Computed values

| crystal | symmetry | system | functional | result |
|---|---|---|---|---|
| W4GeSi7 | Amm2 | In substituting for Si (site 1 of 5), 1 in 21 | MACE-MPA-0 (machine-learned potential) | substitutional energy 2.9 eV |
| B2 AlCo | Pm-3m | - | DFT (PBEsol) | cell volume per atom 11 Å3/atom |